Computed values

| formula | case | theory | remark | electric quadrupole coupling constant C_Q of the O-17 nucleus [MHz] |
|---|---|---|---|---|
| non-crystalline InGaZnO₄ formed by cooling at 270 kelvin per picosecond | O atom (bonded to 2 In and 2 Zn; 3.59 Å from the defect) at an O vacancy holding one H (charge -1; as H on metal; the missing O was bonded to 1 In, 1 Ga and 1 Zn; nearest metals Zn at 1.6 Å, In at 2.0 Å, Ga at 2.5 Å, Zn at 3.1 Å and Zn at 3.5 Å) | HSE06 on r2SCAN geometries | such values missed their lab check; a learned potential made the glass; it may ionize in a larger cell; metals trap two of the electrons, and in HSE06 such forms are almost never as stable as charge +1; includes a lasting rearrangement of the glass | 1.51 |